Calculated properties

Q: What does r2SCAN meta-GGA give for ordered In0.2Ga0.8P (#160)?
A: The calculated direct band gap is 1.525 eV.

Task: estimate the vdW-DF-cx result for LuYO4 (#8).
Answer: calculated direct band gap 3.678 eV